First-principles data

| Crystal | Space group | Case | Functional | Remark | Result | expt. |
|---|---|---|---|---|---|---|
| rock-salt ScN | - | +3% (001) biaxial strain | SevenNet-0 (machine-learned potential) | - | min. optical phonon freq. at Γ (imag. as negative) 171.2 1/cm | - |
| Cu2InAlO4 | No. 12 | - | DFT (PBEsol) | - | min. optical phonon freq. at Γ (imag. as negative) 105.1 1/cm | - |
| NbNiAl2 | I-4m2 | +3% biaxial strain in the (001) plane, other dimensions held | DFT (PBE) | - | min. optical phonon freq. at Γ (imag. as negative) 110.3 1/cm | - |
| Au2Ga | No. 139 | - | rev-vdW-DF2 | - | min. optical phonon freq. at Γ (imag. as negative) 83.96 1/cm | - |
| PbZnSeTe | No. 156 | - | SevenNet-l3i5 (machine-learned potential) | - | min. optical phonon freq. at Γ (imag. as negative) 19.71 1/cm | - |
| Ge2HfSnO6 | No. 83 | - | MACE-MPA-0 (machine-learned potential) | - | min. optical phonon freq. at Γ (imag. as negative) -246.7 1/cm | - |
| AuAlF4 | Cmmm | - | DFT (PBEsol) | doubtful | min. optical phonon freq. at Γ (imag. as negative) -58.80 1/cm; average high-frequency dielectric constant 2.988; long-wavelength refractive index n∞ averaged over polarisation directions 1.729 | - |
| HfSnS4 | No. 164 | +1.6% (0001) biaxial strain | optB88-vdW | - | min. optical phonon freq. at Γ (imag. as negative) 19.22 1/cm | - |
| PbMn2SeTe2 | No. 44 | - | MACE-MPA-0 (machine-learned potential) | - | min. optical phonon freq. at Γ (imag. as negative) 12.35 1/cm | - |
| ordered Cd0.5Zn0.5S | No. 156 | - | PET-OMAD-S+D3(BJ) (machine-learned potential) | - | min. optical phonon freq. at Γ (imag. as negative) 49.23 1/cm | - |
| matlockite (PbFCl) | - | - | DFT (PBEsol) | - | min. optical phonon freq. at Γ (imag. as negative) 44.95 1/cm; average high-frequency dielectric constant 4.802; long-wavelength refractive index n∞ averaged over polarisation directions 2.191; birefringence (ne − no) -0.136 | refractive index 2.1 (matlockite, at 589 nm) |
| Na6LiAuS4 | No. 12 | - | PET-MAD-S 1.6 (machine-learned potential) | - | min. optical phonon freq. at Γ (imag. as negative) -33.81 1/cm | - |
| LuNbO4 | No. 115 | - | DFT (PBE) | - | min. optical phonon freq. at Γ (imag. as negative) -183.2 1/cm | - |
| TaGe | No. 194 | - | PET-OMat-S (machine-learned potential) | - | min. optical phonon freq. at Γ (imag. as negative) 43.62 1/cm | - |
| Cd4Se3S | P-43m | - | DFT (PBEsol) | - | min. optical phonon freq. at Γ (imag. as negative) 42.49 1/cm | - |
| SnSb2S2Te2 | - | freestanding sheet, biaxial in-plane strain ε = +0.5% | DFT (PBEsol) | - | min. optical phonon freq. at Γ (imag. as negative) 31.52 1/cm | - |
| IrCoAl2 | No. 123 | - | MACE-MPA-0 (machine-learned potential) | - | min. optical phonon freq. at Γ (imag. as negative) 138.3 1/cm | - |
| O3-NaRhO2 | No. 166 | -3% (0001) biaxial strain | DFT (PBEsol) | - | min. optical phonon freq. at Γ (imag. as negative) 182.7 1/cm; average high-frequency dielectric constant 6.480; long-wavelength refractive index n∞ averaged over polarisation directions 2.546 | - |
| Cd4S3Se | Pmm2 | +0.8% biaxial strain in the (001) plane | Stillinger-Weber (force field) | - | min. optical phonon freq. at Γ (imag. as negative) 86.17 1/cm | - |
| PbZnSSe | Pmm2 | - | PET-OMat-S (machine-learned potential) | - | min. optical phonon freq. at Γ (imag. as negative) -99.20 1/cm | - |
| Sc6SnB2Sb | No. 123 | - | PET-OMAD-S (machine-learned potential) | - | min. optical phonon freq. at Γ (imag. as negative) 91.04 1/cm | - |
| Ga2AlSbAs2 | No. 156 | -3% strain along [11-20], no Poisson relaxation | DFT (PBE) | - | min. optical phonon freq. at Γ (imag. as negative) 46.16 1/cm | - |
| ordered Si0.5Sn0.5 | No. 51 | -1.5% (001) biaxial strain | DFT (PBE) | - | min. optical phonon freq. at Γ (imag. as negative) 53.57 1/cm | - |
| LaGa6 | No. 221 | - | DFT-LDA | - | min. optical phonon freq. at Γ (imag. as negative) -78.57 1/cm | - |